| crystal | space group | case | theory | remark | result |
|---|---|---|---|---|---|
| Nb2MoRu | Fm-3m | - | WC | - | DOS within ~0.2 eV of EF 0.541 states/eV per atom; average vF 3.570 10⁵ m/s |
| NiSn | P63/mmc | +1.5% uniaxial strain along [0001] | DFT (PBEsol) | - | DOS within ~0.2 eV of EF 0.527 states/eV per atom; average vF 6.907 10⁵ m/s; ΔE vs. the undeformed cell 1.513 meV/atom; axial stress under uniaxial loading (tensile positive) 1.979 GPa |
| Zr4SbC2As | P-6m2 | - | SG4 | doubtful: the average over energy may be far from the value at the Fermi level itself, and can even change the other way | DOS within ~0.2 eV of EF 0.467 states/eV per atom |
| Pt3In2Te2 | R-3m | - | r²SCAN+rVV10 | - | DOS within ~0.2 eV of EF 0.374 states/eV per atom |
| Ag2Pd3Sn2 | R3m | lattice fixed to that of Mg2Pd3Sn2 | r²SCAN+D3(BJ) | - | DOS within ~0.2 eV of EF 0.296 states/eV per atom |
| Ba2Au | Amm2 | - | DFT (LDA) | - | DOS within ~0.2 eV of EF 0.925 states/eV per atom; average vF 3.207 10⁵ m/s; direction-averaged Drude plasma frequency 2.950 eV; (ρλ)_avg over directions 23.98 10⁻¹⁶ Ω m² |
| CoN | F-43m | uniaxial strain ε = -3% along [110] | hybrid DFT (HSE06) | - | DOS within ~0.2 eV of EF 0.567 states/eV per atom; average vF 5.887 10⁵ m/s; ΔE vs. the undeformed cell -0.551 meV/atom; axial stress under uniaxial loading (tensile positive) -1.095 GPa |
| Ti2AlN MAX phase | - | +2.25% shear deformation between [0001] and [11-20] | HSE12s | - | DOS within ~0.2 eV of EF 0.367 states/eV per atom; ΔE vs. the undeformed cell 2.904 meV/atom; shear stress 3.248 GPa |
| ScBC | P63/mmc | - | DFT (PBEsol) | - | DOS within ~0.2 eV of EF 0.122 states/eV per atom; direction-averaged Drude plasma frequency 4.692 eV; ħω_p,ab 4.714 eV; Drude plasma energy ħω_p along the c axis 4.649 eV; (ρλ)_avg over directions 17.86 10⁻¹⁶ Ω m²; basal-plane ρλ 18.32 10⁻¹⁶ Ω m² |
| AlNiCu4 | P4/mmm | - | DFT (PBEsol) | doubtful: it relaxed to a cell whose proportions differ from the given one's by over 8% | DOS within ~0.2 eV of EF 0.466 states/eV per atom; elastic tensor component C11 155.6 GPa; elastic tensor component C12 188.2 GPa; elastic tensor component C13 139.4 GPa; elastic tensor component C33 230.6 GPa; elastic tensor component C44 110.3 GPa |
| Fe5Ir | Cmmm | - | PBEsol+SOC | - | DOS within ~0.2 eV of EF 0.822 states/eV per atom; maximum local spin moment 2.597 Bohr magnetons; largest orbital moment magnitude on any atom 0.086 Bohr magnetons |
| Sc2RuNi | P4/mmm | 10 GPa | DFT (PBEsol) | - | DOS within ~0.2 eV of EF 0.400 states/eV per atom |
| Al2ZrTi | P4mm | - | WC | - | DOS within ~0.2 eV of EF 0.895 states/eV per atom; average vF 2.971 10⁵ m/s |
| TaAgCo2 | P4/mmm | - | DFT (r2SCAN) | doubtful: the average over energy may be far from the value at the Fermi level itself, and can even change the other way | DOS within ~0.2 eV of EF 0.391 states/eV per atom |
| BaFe2PAs | I4mm | uniaxial strain ε = +1.5% along [100] | DFT (PBEsol) | - | DOS within ~0.2 eV of EF 0.556 states/eV per atom; ΔE vs. the undeformed cell 1.746 meV/atom; axial stress under uniaxial loading (tensile positive) 2.151 GPa |
| AlB2-type ZrB2 | P6/mmm | uniaxial strain ε = -2.4% along [1-100] | DFT (LDA) | - | DOS within ~0.2 eV of EF 0.093 states/eV per atom; ΔE vs. the undeformed cell 10.61 meV/atom; axial stress under uniaxial loading (tensile positive) -14.48 GPa |
| YTiAl | P4/nmm | lattice fixed to that of YHfAl | hybrid DFT (HSE06) | - | DOS within ~0.2 eV of EF 0.705 states/eV per atom |
| Ir2PtNi | Pmmm | - | DFT (PBEsol) | - | DOS within ~0.2 eV of EF 1.283 states/eV per atom; average vF 3.009 10⁵ m/s; Hill-averaged shear modulus GH 140.8 GPa; isotropic Young's modulus in the Voigt–Reuss–Hill (VRH) scheme 368.8 GPa; ν_VRH 0.310; speed of sound (longitudinal, polycrystalline) 5.099 km/s |
| LaPd4Zn | Cmmm | biaxially strained by -4.5% in the (100) plane | DFT (PBEsol) | - | DOS within ~0.2 eV of EF 0.366 states/eV per atom; ΔE vs. the undeformed cell 52.95 meV/atom; mean in-plane stress (negative in compression) -10.88 GPa |
| RbWF6 | R-3 | lattice fixed to that of RbCrF6 | TASK | doubtful: the cells may be in different spin or electronic states, so their differences needn't come from the stated change | DOS within ~0.2 eV of EF 1.399 states/eV per atom |
| MgNi2AuN | P4/mmm | - | DFT (r2SCAN) | - | DOS within ~0.2 eV of EF 0.662 states/eV per atom; direction-averaged Drude plasma frequency 3.860 eV; ħω_p,ab 3.624 eV; Drude plasma energy ħω_p along the c axis 4.293 eV; (ρλ)_avg over directions 11.47 10⁻¹⁶ Ω m²; basal-plane ρλ 12.07 10⁻¹⁶ Ω m² |
| Hf2ZnN | P63/mmc | 1.5 GPa | r²SCAN+SOC | - | DOS within ~0.2 eV of EF 0.370 states/eV per atom |
| Pd5InAs | P4/mmm | - | vdW-DF-C09 | - | DOS within ~0.2 eV of EF 0.175 states/eV per atom |
| SrMn2H6 | P6/mmm | - | r²SCAN+SOC | - | DOS within ~0.2 eV of EF 0.202 states/eV per atom; maximum local spin moment 3.585 Bohr magnetons; largest orbital moment magnitude on any atom 0.012 Bohr magnetons |
| infinite-layer CaCuO2 | - | biaxially strained by -0.8% in the (110) plane | hybrid DFT (HSE06) | - | DOS within ~0.2 eV of EF 0.138 states/eV per atom |
| Zr3C2 | P-3m1 | biaxially strained by +1.5% in the (11-20) plane | DFT (LDA) | - | DOS within ~0.2 eV of EF 0.472 states/eV per atom; ΔE vs. the undeformed cell 6.349 meV/atom; mean in-plane stress (negative in compression) 4.623 GPa |
| Zr6WPt | I4/mmm | uniaxial strain ε = -0.8% along [110] | hybrid DFT (HSE06) | - | DOS within ~0.2 eV of EF 0.795 states/eV per atom; ΔE vs. the undeformed cell 0.633 meV/atom; axial stress under uniaxial loading (tensile positive) -1.360 GPa |
| BaInGa3 | I-4m2 | biaxially strained by +3% in the (001) plane, cell otherwise fixed | DFT (r2SCAN) | - | DOS within ~0.2 eV of EF 0.270 states/eV per atom; ΔE vs. the undeformed cell 13.50 meV/atom; mean in-plane stress (negative in compression) 2.735 GPa |
| CaPtAl2 | R3m | lattice fixed to that of BaPtAl2 | DFT (PBEsol) | - | DOS within ~0.2 eV of EF 0.504 states/eV per atom; average vF 6.103 10⁵ m/s; direction-averaged Drude plasma frequency 5.055 eV; ħω_p,ab 5.287 eV; Drude plasma energy ħω_p along the c axis 4.554 eV; (ρλ)_avg over directions 14.27 10⁻¹⁶ Ω m² |
| Ti4Pt | R-3m | lattice fixed to that of V4Pt | hybrid DFT (HSE06) | - | DOS within ~0.2 eV of EF 0.779 states/eV per atom |
| NbTaS3Te | P3m1 | - | AM05+SOC | - | DOS within ~0.2 eV of EF 0.905 states/eV per atom |
| MnCo2In3 | Cmmm | - | DFT (r2SCAN) | - | DOS within ~0.2 eV of EF 0.521 states/eV per atom; spin polarisation near the Fermi level -28.08 %; maximum local spin moment 3.592 Bohr magnetons |